formula, case, theory, remark, (-1/-2) charge transition level above the VBM of monoclinic HfO₂ [eV]
O vacancy with 2 Y substituting for 2 adjacent Hf near the monoclinic HfO₂(001)/amorphous SiO₂ interface, 0.2 Å into the monoclinic HfO2 from interface 1, DFT-r2SCAN, one site in one model; a metastable level in HSE06; the same calculation in HSE06 missed its lab check, 2.56